Computed values

crystal	system	functional	result
the reactant complex of the gas-phase oxidative addition Ir(MeCp) + Cl2 → Ir(MeCp)Cl2	triplet	ωB97X-D3(BJ)	length of the chlorine–chlorine bond that breaks during the reaction 1.99 Å; Mayer bond order of the chlorine–chlorine bond that breaks during the reaction 1.08; bond distance d_Ir–Cl of the shorter bond created by the reaction 4.96 Å; bond order from Mayer analysis of the shorter Ir–Cl bond formed on going from reactants to products 0.00; Ir–Cl bond length (longer bond formed by the reaction) 6.88 Å; Mayer bond order of the longer Ir-Cl bond formed in the reaction 0.00
gas-phase oxidative addition Rh(acac) + Cl2 → Rh(acac)Cl2	acac: acetylacetonate	ωB97X-D3(BJ)	product Cl-Cl distance (bond broken in the reaction) 3.25 Å; Mayer bond index of the former Cl–Cl bond in the product 0.03; new Rh–Cl bond length in the product 2.21 Å; Mayer bond index for the Rh-Cl bond formed in the product 1.08; Hirshfeld (stockholder) charge of rhodium in the product 0.51 e
reactant complex (RC) of the oxidative addition RhCl(CO)(g) + Cl2(g) → RhCl3(CO)(g)	triplet	ωB97X-D3(BJ)	length of the chlorine–chlorine bond that breaks during the reaction 1.99 Å; Mayer bond order of the chlorine–chlorine bond that breaks during the reaction 1.06; bond distance d_Rh–Cl of the shorter bond created by the reaction 2.64 Å; bond order from Mayer analysis of the shorter Rh–Cl bond formed on going from reactants to products 0.27; Rh–Cl bond length (longer bond formed by the reaction) 3.93 Å; Mayer bond order of the longer Rh-Cl bond formed in the reaction 0.03